Simulation summary

[r²SCAN+rVV10] Tb5Ag2Sb [Pna21], (201) surface: surface energy = 1.2 J/m2
[r²SCAN+rVV10] F2 O2 S1 [Fmm2, no. 42], (001) face: surface energy = 0.2 J/m2
[DD-r²SCANH with spin-orbit coupling] Cs1 Lu1 O2 [P6₃/mmc, no. 194]: excess of the least direct gap over the band gap by DD-r2SCANH = 0.42 eV
[r²SCAN] MnThGeO6 [P312]: largest atomic moment = 2.50 μB, magnetisation = 0.00 T, lead of parallel spins over the best other order = -2.4 meV per magnetic atom